Calculated properties

amorphous Ge25Se50Te25
functional: r²SCAN+rVV10
remark: a learned potential made the glass; its conductivities tend to be high
Cahill-Pohl minimum thermal conductivity at 300 K: 0.25 W m-1 K-1
high-temperature k_min from the Cahill model: 0.26 W m-1 K-1
P-wave velocity V_P: 2.21 km/s
transverse sound velocity: 1.22 km/s

amorphous Si0.76Ba0.14Al0.1OxNy (N/(N+O) = 0.16)
functional: r²SCAN+rVV10
remark: a learned potential made the glass
Cahill-Pohl minimum thermal conductivity at 300 K: 0.98 W m-1 K-1
high-temperature k_min from the Cahill model: 1.1 W m-1 K-1
P-wave velocity V_P: 5.43 km/s
transverse sound velocity: 3.15 km/s

amorphous As16S26Se48Te10
functional: r²SCAN+rVV10
remark: a learned potential made the glass; its conductivities tend to be high
Cahill-Pohl minimum thermal conductivity at 300 K: 0.25 W m-1 K-1
high-temperature k_min from the Cahill model: 0.25 W m-1 K-1
P-wave velocity V_P: 2.10 km/s
transverse sound velocity: 1.10 km/s

amorphous Sn0.62Ga0.2Hf0.1Si0.08O1.9
functional: r²SCAN+rVV10
remark: a learned potential made the glass
Cahill-Pohl minimum thermal conductivity at 300 K: 0.95 W m-1 K-1
high-temperature k_min from the Cahill model: 1.1 W m-1 K-1
P-wave velocity V_P: 5.08 km/s
transverse sound velocity: 2.61 km/s

amorphous Ge30In18Te52
functional: r²SCAN+rVV10
remark: a learned potential made the glass; its conductivities tend to be high
Cahill-Pohl minimum thermal conductivity at 300 K: 0.29 W m-1 K-1
high-temperature k_min from the Cahill model: 0.30 W m-1 K-1
P-wave velocity V_P: 2.59 km/s
transverse sound velocity: 1.39 km/s

amorphous Al0.32Hf0.31Si0.26Sc0.11O1.785
functional: r²SCAN+rVV10
remark: a learned potential made the glass
Cahill-Pohl minimum thermal conductivity at 300 K: 1.0 W m-1 K-1
high-temperature k_min from the Cahill model: 1.2 W m-1 K-1
P-wave velocity V_P: 5.50 km/s
transverse sound velocity: 2.98 km/s

amorphous Zn0.73Hf0.2Ga0.07O1.235
functional: r²SCAN+rVV10
remark: a learned potential made the glass
Cahill-Pohl minimum thermal conductivity at 300 K: 0.88 W m-1 K-1
high-temperature k_min from the Cahill model: 0.98 W m-1 K-1
P-wave velocity V_P: 4.78 km/s
transverse sound velocity: 2.38 km/s

amorphous Ta0.75Ti0.14Hf0.11O2.375
functional: r²SCAN+rVV10
remark: a learned potential made the glass
Cahill-Pohl minimum thermal conductivity at 300 K: 0.80 W m-1 K-1
high-temperature k_min from the Cahill model: 0.86 W m-1 K-1
P-wave velocity V_P: 4.11 km/s
transverse sound velocity: 2.27 km/s

amorphous Ge23Sb18Se59
functional: r²SCAN+rVV10
remark: a learned potential made the glass; its conductivities tend to be high
Cahill-Pohl minimum thermal conductivity at 300 K: 0.29 W m-1 K-1
high-temperature k_min from the Cahill model: 0.29 W m-1 K-1
P-wave velocity V_P: 2.38 km/s
transverse sound velocity: 1.32 km/s

amorphous Ta0.71Zr0.18Al0.06Si0.05O2.325
functional: r²SCAN+rVV10
remark: a learned potential made the glass
Cahill-Pohl minimum thermal conductivity at 300 K: 0.82 W m-1 K-1
high-temperature k_min from the Cahill model: 0.90 W m-1 K-1
P-wave velocity V_P: 4.39 km/s
transverse sound velocity: 2.41 km/s

amorphous Al0.59Li0.34Si0.07O1.195
functional: r²SCAN+rVV10
remark: a learned potential made the glass
Cahill-Pohl minimum thermal conductivity at 300 K: 1.3 W m-1 K-1
high-temperature k_min from the Cahill model: 1.7 W m-1 K-1
P-wave velocity V_P: 7.21 km/s
transverse sound velocity: 4.09 km/s

amorphous Zr46Zn30Hf14Ta10 oxide
functional: r²SCAN+rVV10
remark: a learned potential made the glass
Cahill-Pohl minimum thermal conductivity at 300 K: 0.97 W m-1 K-1
high-temperature k_min from the Cahill model: 1.1 W m-1 K-1
P-wave velocity V_P: 5.22 km/s
transverse sound velocity: 2.67 km/s

amorphous Ta70Zr30 oxide
functional: r²SCAN+rVV10
remark: a learned potential made the glass
Cahill-Pohl minimum thermal conductivity at 300 K: 0.84 W m-1 K-1
high-temperature k_min from the Cahill model: 0.92 W m-1 K-1
P-wave velocity V_P: 4.41 km/s
transverse sound velocity: 2.43 km/s

amorphous Ge32S19Se28Te21
functional: r²SCAN+rVV10
remark: a learned potential made the glass; its conductivities tend to be high
Cahill-Pohl minimum thermal conductivity at 300 K: 0.28 W m-1 K-1
high-temperature k_min from the Cahill model: 0.28 W m-1 K-1
P-wave velocity V_P: 2.33 km/s
transverse sound velocity: 1.30 km/s

amorphous C46Si35B11N8 at 2.866 g/cm³
functional: r²SCAN+rVV10
remark: a learned potential made the glass
Cahill-Pohl minimum thermal conductivity at 300 K: 1.7 W m-1 K-1
high-temperature k_min from the Cahill model: 2.9 W m-1 K-1
P-wave velocity V_P: 11.0 km/s
transverse sound velocity: 6.63 km/s

amorphous Ga0.66In0.34O1.5
functional: r²SCAN+rVV10
remark: a learned potential made the glass
Cahill-Pohl minimum thermal conductivity at 300 K: 1.0 W m-1 K-1
high-temperature k_min from the Cahill model: 1.1 W m-1 K-1
P-wave velocity V_P: 5.42 km/s
transverse sound velocity: 2.79 km/s

amorphous Si0.88K0.12O1.82
functional: r²SCAN+rVV10
remark: a learned potential made the glass; the cells have voids
Cahill-Pohl minimum thermal conductivity at 300 K: 0.94 W m-1 K-1
high-temperature k_min from the Cahill model: 1.1 W m-1 K-1
P-wave velocity V_P: 5.39 km/s
transverse sound velocity: 3.21 km/s

amorphous Al0.4286O0.4286N0.1429
functional: r²SCAN+rVV10
remark: a learned potential made the glass
Cahill-Pohl minimum thermal conductivity at 300 K: 1.5 W m-1 K-1
high-temperature k_min from the Cahill model: 2.1 W m-1 K-1
P-wave velocity V_P: 8.65 km/s
transverse sound velocity: 4.87 km/s

amorphous Hf0.38Zr0.29La0.21Mg0.12O1.775
functional: r²SCAN+rVV10
remark: a learned potential made the glass
Cahill-Pohl minimum thermal conductivity at 300 K: 0.91 W m-1 K-1
high-temperature k_min from the Cahill model: 1.0 W m-1 K-1
P-wave velocity V_P: 4.99 km/s
transverse sound velocity: 2.59 km/s

amorphous Ta0.5Nb0.3Bi0.2O2.3
functional: r²SCAN+rVV10
remark: a learned potential made the glass
Cahill-Pohl minimum thermal conductivity at 300 K: 0.65 W m-1 K-1
high-temperature k_min from the Cahill model: 0.68 W m-1 K-1
P-wave velocity V_P: 3.55 km/s
transverse sound velocity: 1.97 km/s

amorphous Hf0.65La0.19Ti0.16O1.905
functional: r²SCAN+rVV10
remark: a learned potential made the glass
Cahill-Pohl minimum thermal conductivity at 300 K: 0.89 W m-1 K-1
high-temperature k_min from the Cahill model: 0.98 W m-1 K-1
P-wave velocity V_P: 4.72 km/s
transverse sound velocity: 2.49 km/s

amorphous Si76Ga24 oxide
functional: r²SCAN+rVV10
remark: a learned potential made the glass
Cahill-Pohl minimum thermal conductivity at 300 K: 0.96 W m-1 K-1
high-temperature k_min from the Cahill model: 1.1 W m-1 K-1
P-wave velocity V_P: 5.24 km/s
transverse sound velocity: 3.12 km/s

amorphous As26Ge34Te40
functional: r²SCAN+rVV10
remark: a learned potential made the glass; its conductivities tend to be high
Cahill-Pohl minimum thermal conductivity at 300 K: 0.30 W m-1 K-1
high-temperature k_min from the Cahill model: 0.31 W m-1 K-1
P-wave velocity V_P: 2.55 km/s
transverse sound velocity: 1.41 km/s

amorphous Sn0.56Si0.23In0.21O1.895
functional: r²SCAN+rVV10
remark: a learned potential made the glass
Cahill-Pohl minimum thermal conductivity at 300 K: 0.94 W m-1 K-1
high-temperature k_min from the Cahill model: 1.1 W m-1 K-1
P-wave velocity V_P: 5.10 km/s
transverse sound velocity: 2.67 km/s

amorphous Ta0.54Ge0.26Ti0.2O2.27
functional: r²SCAN+rVV10
remark: a learned potential made the glass
Cahill-Pohl minimum thermal conductivity at 300 K: 0.81 W m-1 K-1
high-temperature k_min from the Cahill model: 0.87 W m-1 K-1
P-wave velocity V_P: 4.22 km/s
transverse sound velocity: 2.34 km/s

amorphous Ge43Se37Si20
functional: r²SCAN+rVV10
remark: a learned potential made the glass; its conductivities tend to be high
Cahill-Pohl minimum thermal conductivity at 300 K: 0.47 W m-1 K-1
high-temperature k_min from the Cahill model: 0.49 W m-1 K-1
P-wave velocity V_P: 3.54 km/s
transverse sound velocity: 2.04 km/s

amorphous Si0.5Ba0.25P0.25O1.875
functional: r²SCAN+rVV10
remark: a learned potential made the glass
Cahill-Pohl minimum thermal conductivity at 300 K: 0.76 W m-1 K-1
high-temperature k_min from the Cahill model: 0.81 W m-1 K-1
P-wave velocity V_P: 4.23 km/s
transverse sound velocity: 2.35 km/s

amorphous Hf50Si24Ba15Ti11 oxide
functional: r²SCAN+rVV10
remark: a learned potential made the glass
Cahill-Pohl minimum thermal conductivity at 300 K: 0.81 W m-1 K-1
high-temperature k_min from the Cahill model: 0.89 W m-1 K-1
P-wave velocity V_P: 4.50 km/s
transverse sound velocity: 2.37 km/s

amorphous Hf0.36La0.26Si0.26Ti0.12O1.87
functional: r²SCAN+rVV10
remark: a learned potential made the glass
Cahill-Pohl minimum thermal conductivity at 300 K: 0.84 W m-1 K-1
high-temperature k_min from the Cahill model: 0.92 W m-1 K-1
P-wave velocity V_P: 4.59 km/s
transverse sound velocity: 2.40 km/s

amorphous Pb50Bi20Ba10Te20 oxide
functional: r²SCAN+rVV10
remark: a learned potential made the glass
Cahill-Pohl minimum thermal conductivity at 300 K: 0.35 W m-1 K-1
high-temperature k_min from the Cahill model: 0.36 W m-1 K-1
P-wave velocity V_P: 2.27 km/s
transverse sound velocity: 1.24 km/s

an amorphous solid of 20.0% Na2O, 80.0% SiO2 by moles
functional: r²SCAN+rVV10
remark: a learned potential made the glass
Cahill-Pohl minimum thermal conductivity at 300 K: 0.93 W m-1 K-1
high-temperature k_min from the Cahill model: 1.0 W m-1 K-1
P-wave velocity V_P: 5.04 km/s
transverse sound velocity: 3.00 km/s

amorphous Al0.74Sr0.15Zr0.11O1.48
functional: r²SCAN+rVV10
remark: a learned potential made the glass
Cahill-Pohl minimum thermal conductivity at 300 K: 1.2 W m-1 K-1
high-temperature k_min from the Cahill model: 1.4 W m-1 K-1
P-wave velocity V_P: 6.55 km/s
transverse sound velocity: 3.52 km/s